DFT results

Crystal  Symmetry  System  Theory  Remark  Result
4H-silicon carbide  P6$_{3}$mc  chlorine–hydrogen complex (Cl$_{\mathrm{C}}$–H$_{\mathrm{i}}$), quasi-cubic (k) C site, total magnetic moment 1 μB for q = +1 and 0 μB for q = 0, metastable configuration for q = 0  HISS  depends on the cell's size; such values missed their lab check  Franck–Condon relaxation energy in charge state +1 after a vertical transition from charge state 0 0.60 eV; Huang–Rhys factor in charge state +1, starting from the geometry of charge state 0 9.9; effective phonon frequency ħΩ for charge state +1 in the +1/0 configuration coordinate diagram 56 meV; Franck–Condon relaxation energy in charge state 0 after a vertical transition from charge state +1 0.41 eV; Huang–Rhys factor in charge state 0, starting from the geometry of charge state +1 6.5; effective phonon frequency ħΩ for charge state 0 in the +1/0 configuration coordinate diagram 56 meV
gas-phase protolysis Ti(CH3)(NH2)Cp2 + NH3 → Ti(NH2)2Cp2 + CH4  -  -  ωB97M-V//ωB97X-D3(BJ)  -  ratio of the Eckart tunneling-corrected to the uncorrected rate constant for the highest TS at 100 °C 1.1; ratio of the Eckart tunneling-corrected to the uncorrected rate constant for the highest TS at 200 °C 1; ratio of the Eckart tunneling-corrected to the uncorrected rate constant for the highest TS at 300 °C 1; ratio of the Eckart tunneling-corrected to the uncorrected rate constant for the highest TS at 400 °C 1
nitrogen-vacancy–fluorine complex near the interface of Al$_{2}$O$_{3}$-capped GaN(0001)  -  0.9 Å inside GaN from interface 2, Al$_{2}$O$_{3}$/GaN on the (000$\bar{1}$) N face  HISS  one site in one model; not checked against measurements  reaction energy ΔE of passivation by atom exchange with F$_{2}$ molecules, for a Fermi level in the middle of the GaN band gap (ΔE < 0 if exothermic) -4.98 eV; HF-based passivation reaction energy with 1/2 H$_{2}$ by-product (negative if exothermic), Fermi energy at mid-gap of GaN -1.94 eV
a single Co adatom on Ir(111) with a quarter monolayer of Cl  -  -  RPBE  the same calculation in r2SCAN+rVV10 missed its lab check on metal adatoms; the added element's arrangement is assumed  adsorption energy referenced to the isolated gas-phase atom (negative if bound) -4.482 eV
non-crystalline In–Ga–Zn oxide with [In]:[Ga]:[Zn] = 1:1:4  -  O atom (neighbours Zn at 1.88 Å (which has 3 O), Zn at 1.99 Å (4 O), In at 2.22 Å (5 O), In at 2.39 Å (6 O); 2.98 Å from the defect) at an O vacancy (charge +2; the missing O was bonded to 1 Ga and 2 Zn; nearest metals Zn at 2.1 Å, Zn at 2.3 Å, Ga at 2.9 Å, Zn at 3.1 Å and Zn at 3.2 Å)  LAK on r2SCAN geometries  such values missed their lab check; a learned potential made the glass  ¹⁷O C_Q 1.64 MHz; EFG asymmetry parameter η 0.62
cubic diamond (carbon)  -  beryllium–beryllium complex (Be$_{\mathrm{C}}$–Be$_{\mathrm{C}}$), charge 0, spin 1, about C3v symmetry, nucleus: C with 4 C at 1.54 Å, 2.45 Å from the atom with the most spin, mean of 6 alike  PBEsol on HSE06 geometries  -  ¹³C isotropic hyperfine parameter a$_{iso}$ 5.26 MHz; b(¹³C) (where A∥ = a + 2b) 1.83 MHz; spin-up minus spin-down electron count in the atom's Voronoi cell 0.026 electrons
Sc-doped Mo(100) (one substitutional Sc in the topmost layer)  -  -  RPBE on rescaled rev-vdW-DF2 geometries  the same calculation in rev-vdW-DF2 missed its lab check on pure metals; run without spin, though it may be magnetic  reaction energy ΔE for host + Sc(s) → Sc-substituted host + Mo(s) -1.58 eV; segregation energy ΔE$_{seg}$ referenced to a like site 4.6 Å beneath the surface (negative values favour this site) -2.07 eV
trinickel aluminide  Pm$\bar{3}$m  interstitial sulfur, ground-state site, S–Ni coordination number 6, sulfur uptake from H$_{2}$S with H$_{2}$ evolution  RPBE on rescaled r2SCAN geometries  not checked against measurements; run without spin, though r2SCAN would give the crystal moments  energy of solution ΔE$_{sol}$ (ZPE not included) 1.46 eV; solution energy E$_{sol}$ with r²SCAN ZPE 1.42 eV
hydroxylated ($\bar{1}$11) facet of m-HfO$_{2}$ bearing 2.3 terminal and 2.3 bridging OH groups plus 2.3 adsorbed H$_{2}$O per nm²  -  F atom (no bond to the surface; accepting an H bond from O) of reacted NF3 (split into FNO (with O from the slab, with no bond to the surface) and 2 × F (on Hf)), surface concentration Γ = 0.76 nm⁻²  HSE06 ΔSCF on r2SCAN+rVV10 geometries  its lab check passed, but had no case like this; other products may be lower; less sure, as electrons probably drifted into a level that the hole pulls down; a charge-transfer final state, so the main line may lie higher  binding energy E$_{b}$ of the fluorine 1s level with respect to the vacuum level of the surface without adsorbates (calibrated to one measured line) 688.59 eV
hydrogen-terminated germanium (111) surface with a single hydrogen atom on every outermost germanium atom  -  ordered monolayer of the alkene C6H12 (Ge-H* + R-CH=CH2 → Ge-CH2CH2R*, R = butyl)  r2SCAN+rVV10 on rev-vdW-DF2 geometries  this kind of calculation missed its lab check  optimal packing density in terms of energy per molecule, comparing 3.61 and 4.81 4.81 molecules/nm²
F-bearing amorphous SiO$_{2}$, rearranged  -  one impact of a neutral 50 eV Ar atom, incident at 30° from the normal, on a line that passes 1.22 Å from F at the top and 0.88 Å from O 3.1 Å below the top, slab at 0 K, at the moment of the greatest force on the projectile  r2SCAN+rVV10 on r2SCAN geometries  not checked against measurements; one trajectory, not a mean; a learned potential made the glass  potential energy U, with U = 0 for the slab at rest and the projectile infinitely far away 21.29 eV
amorphous In-Ga-Zn oxide (In:Ga:Zn = 2:1:3)  -  O atom (bonded to 4 Zn; 2.97 Å from the defect) at interstitial H (charge -1; as H on metal; nearest metals Zn at 1.7 Å, Zn at 1.7 Å, Zn at 2.5 Å, Zn at 2.7 Å and In at 3.0 Å)  DFT (r2SCAN)  not checked against measurements; a learned potential made the glass; usually not the lowest form at this charge; includes a lasting rearrangement of the glass; without the cell's charged background, about 0.2 eV higher per unit of positive charge; with the core hole its sign may differ  initial-state contribution to the O 1s binding energy shift from the average over O atoms in the defect-free film 0.05 eV; initial-state oxygen 1s core-electron binding energy minus that of the same atom without the defect 0.36 eV
Si–O bond scission by the HF$_{2}$⁻ ion in water for the SiH(OSiH$_{3}$)$_{2}$–OSiH$_{3}$ cluster model of hydrogen silsesquioxane (HSQ)  -  1 M etchant, 3 more waters treated explicitly, associative channel  r2SCAN-D4/SMD//B3LYP-D4  this method missed its lab check  Gibbs free energy change from the separated reactants to the product complex at 25 °C 10.6 kJ mol⁻¹
the first transition state in the aqueous cleavage of the Si-Si bond of SiH3-SiH3 (a cluster model of silicon) by OH⁻  -  1 further explicit water, etchant at 1 mol/L, associative path; at this point: Si-O forms  B3LYP-D4/C-PCM  -  Si–Si(leaving group) distance 2.332 Å; imaginary frequency magnitude 96 cm^-1; forming Si–O bond distance 2.596 Å; ∠(forming bond, bond to LG) 74 degrees
adsorbed CH$_{3}$CH(CH$_{3}$)OH on Me-amd-precovered (2.5 nm⁻²) Rh(111)  -  1.57 nm² cell, Me-amd: N,N'-dimethylacetamidinate  rev-vdW-DF2  -  intra-adsorbate C–C bond length 1.52 Å; internal C-O bond length of the adsorbate 1.44 Å
beta-Ga2O3  C2/m  Se on O's site, threefold (two octahedral Ga neighbors) O site, charge +2, Se relaxed off the site, no free-carrier scattering, 1e20 defects/cm³, averaged over directions  PBEsol (partly with r2SCAN force constants) + T-matrix and Boltzmann transport  the same calculation in r2SCAN missed its lab check on dopants that give free carriers; the defect's scattering is probably a little low; probably a little high, from the phonon mesh  relative reduction in κ$_{ph}$ (300 K) 30 %; increase in thermal resistivity at 300 K 26 m K/kW
short-circuited CoSi$_{2}$(001)/HfO$_{2}$(001)/CoSi$_{2}$(001) capacitor with a ferroelectric Pca2_1 film and Co-terminated electrodes  -  single-domain film of 8 cation layers, abrupt interfaces, fluorite CoSi$_{2}$ coherently strained to the film, cubic fluorite as the polarization reference  PBEsol on r2SCAN+rVV10 geometries  the same calculation in HSE06 missed its lab check; the electrode is strained by up to 5.6%  hole injection barrier at the electrode to which the polarization points 1.38 eV
bare Ta(110)  -  C atom (bonded to O and Mo, and to 3 Ta of the surface; one of 4 alike) of intact adsorbed Mo(CO)6, coverage 0.81 per nm²  r2SCAN+rVV10  -  r(C-O) 1.39 Å; r(C-Mo) 2.33 Å; shortest C–Ta bond length to the surface 2.10 Å; maximum bond length r$_{max}$(C–Ta_surf) 2.31 Å; perpendicular height above the outermost heavy atom of the adsorbate-free substrate 1.4 Å
SiCl4 adsorbed on Si-terminated Mo3Si(110) precovered with 7.4 Br per nm²  -  1.35 nm² cell  rev-vdW-DF2  this method missed its lab check on clean surfaces  E$_{ad}$ (negative = bound) -0.34 eV; change in adsorption energy relative to the clean surface (positive = weaker binding) 0.10 eV
the reaction Ta(CH3NCH2)(N(CH3)2)4* → Ta(N(CH3)2)4* + CH3NCH2* on N-terminated ε-TaN(10-11)  -  -  optB88-vdW//rev-vdW-DF2  this method puts whole depositions too far uphill  ΔE$_{rxn}$ (species adsorbed separately) -2.34 eV
non-crystalline In–Ga–Zn oxide with [In]:[Ga]:[Zn] = 3:1:2  -  In atom (bonded to 5 O; 2.77 Å from the defect) at interstitial H (charge -1; as a hydroxyl; nearest metals Ga at 2.3 Å, In at 2.6 Å, In at 2.8 Å, In at 2.8 Å and Ga at 3.0 Å)  DFT (r2SCAN)  such values missed their lab check, which had only other elements; a learned potential made the glass; it may ionize in a larger cell; metals trap two of the electrons, and in HSE06 such forms are almost never as stable as charge +1  indium-115 quadrupolar coupling C_Q 106 MHz; EFG asymmetry parameter η 0.80
osmium monosilicide  Pm$\bar{3}$m  freestanding 0.42-nm-thick (110)-oriented thin film, number of atomic layers N = 2  DFT (r2SCAN)  this method missed its lab check on elements' work functions  work function 5.12 eV
metal-ferroelectric-metal stack of (001)-oriented P4mm BaTiO$_{3}$ and Au(001) electrodes at zero bias  -  17 cation monolayers, TiO$_{2}$ terminal planes, fcc Au metal strained in-plane to the ferroelectric, atomically sharp single-domain model  PBEsol in Quantum ESPRESSO on r2SCAN+rVV10 geometries  the same calculation in HSE06 missed its lab check; sensitive to the k-mesh; carriers spilled into the film in r2SCAN+rVV10, so barriers and fields reflect a pinned band edge, not the interface  n-type SBH (polarization away from the interface) -0.12 eV; φ$_{Bn}$ at the interface where P points from the film into the electrode -0.26 eV; hole barrier height for polarization directed away from the interface 1.93 eV; hole injection barrier at the electrode to which the polarization points 2.07 eV
a Ge dangling bond (backed by two O and one Ge) with added OH near the interface of GeO2 on Ge(001) (model 2)  -  1.2 Å into the amorphous GeO2 from interface 1  hybrid DFT (HSE06)  one site in one model; shallow levels aren't counted; a lower structure may be missing  equilibrium charge state for any Fermi level position in the Ge gap 0.00 e